| compound | case | method | remark | result |
|---|---|---|---|---|
| wurtzite GaN | Mn on the Ga site next to S on the N site, net spin 3 μB at charge +2 and 4 μB at charge +1 | HSE06 | the pair isn't bound at some charges; such energies were too low in their lab check | vertical luminescence energy for conduction-band electron capture, initial defect charge +2 2.28 eV; vertical photoionization energy for hole emission from charge state +2 0.94 eV |
| a-HfO2/ML-WS2 | S atom (bonded to 3 W at 2.37 Å; 3.2 Å from the defect's centre; 1.4 Å into the monolayer WS2 from the other interface) at an S vacancy (charge 0; 1.5 Å into the monolayer WS2 from the interface) in a stack | HSE06 ΔSCF on HSE06+D3(BJ) geometries | atoms' shifts narrowly missed their lab check; one small model of the interface | ΔEB(S 2p) relative to the same atom in the defect-free system -0.07 eV |
| bare Mo(110) | band of the antisymmetric C-H stretch of CH3 bonded to Mo and Si (2 modes per cell) at the reacting site before the step Cl* + SiMe3* → SiMe3Cl (earlier: SiMe3Cl dissociates at its bond to Cl), 1.1 nm² cell | rev-vdW-DF2 | such values missed their lab check in r2SCAN+rVV10 | intensity-weighted centroid of the harmonic frequencies 3014 1/cm |
| amorphous phase of In-Ga-Zn-O with 4:1:1 cation stoichiometry | O atom (bonded to 3 In and 1 Ga; 3.50 Å from the defect) at an O vacancy (charge +2; the missing O was bonded to 3 In and 2 Zn; nearest metals In at 2.3 Å, Zn at 2.5 Å, In at 2.5 Å, Zn at 2.5 Å and In at 2.6 Å) | r²SCAN | such values missed their lab check; a learned potential made the glass; includes a lasting rearrangement of the glass | ¹⁷O QCC (C_Q) -1.94 MHz; EFG tensor asymmetry 0.35 |
| fluorinated bixbyite In2O3(111) surface (3.4 bridging F/nm²) | F atom (in F5Mo; bonded to Mo; one of 3 alike) of reacted MoF6 (split into F5MoO (with O from the slab, on In) and F (on In)), coverage 0.56 per nm² | r2SCAN ΔSCF on r2SCAN+rVV10 geometries | not checked against measurements; other products may be lower; less sure, as electrons probably drifted into a level that the hole pulls down | chemical shift ΔEb of the fluorine 1s binding energy relative to fluorine bonded to molybdenum in MoF6 vapour -1.91 eV; F 1s BE shift due to final-state effects, referenced to F bound to Mo in MoF6 vapor -1.13 eV |
| amorphous Ga-Zn oxide (Ga:Zn = 5:1) | O atom (bonded to 3 Ga at 1.82 to 1.98 Å) (the higher in coupling of 2 such), defect-free, quenched sample 6 | LAK on r2SCAN geometries | such values missed their lab check; a learned potential made the glass | ¹⁷O QCC (C_Q) 5.42 MHz |
| α-Al2O3 | Cl on the O site next to Ga on the Al site, charge +1, atom: Ga with 5 O at 1.82 to 2.16 Å and 1 Cl at 2.30 Å, part of the defect | r2SCAN ΔSCF | such values missed their lab check, which had only other elements | Ga 2p core-level binding energy shift relative to substitutional Ga on the Al site in charge state 0 0.73 eV; Ga 2p BE shift due to initial-state effects, relative to the Ga-on-Al defect at q = 0 0.86 eV; final-state relaxation contribution to the Ga 2p BE shift (reference: Ga on the Al sublattice at charge 0) -0.13 eV |
| one excess Nb atom in hydrogenated a-SiCN at 39 at.% H | charge +2, Fermi level at mid-gap, mean over cells' lowest sites | DD-PBE0 on r2SCAN geometries | not checked against measurements; the glass is a bond-switching model; the glass settled further in some cells | solution energy relative to an isolated Nb atom -2.51 eV |
| AlAs:Mg (F-43m, [Mg] = 1.4×10²¹ cm⁻³, 6.25% of the Al sublattice) | periodic array of neutral dopants, at the undoped r2SCAN lattice, no spin-orbit coupling | HSE06 on r2SCAN geometries | not checked against measurements | EV − EF (undoped host with the same number of holes in jellium) 0.241 eV |
| β-SiC | Li on the C site, charge +1, 2 unpaired electrons, Li relaxed off the site, like an interstitial beside a vacancy | HSE06 | from a small supercell, whose images affect the defect strongly | Li–Si distance (7th nearest Si among the neighbors of Li and of its original site) 3.42 Å |
| O adsorbed on clean GaAs(110), coverage 2.2 nm⁻² | reaction H2O(g) → O(surface) + H2(g), 1.35 nm² cell | HSE06//r2SCAN+rVV10 | r2SCAN+rVV10 missed its lab check on metals; a rebuilt layer, which a real surface needn't reach | coverage-averaged reaction energy, 0 → this coverage 0.26 eV |
| bare monoclinic HfO2(001) | etch step *HfF2 + HF(g) → *HfF2-F + H (on 1 O), where F is shared with Hf (HF splitting its H-F bond; once the site has reacted with 2 HF), 1.06 nm² cell | RPBE//r2SCAN+rVV10 | not checked against measurements; other bonds change too; the surface is metastable, as it has a lower form | energy of reaction ΔEr for the same dissociation to the most energetically favorable product found (referenced to separated reactants, bonding not necessarily as written) -0.83 eV |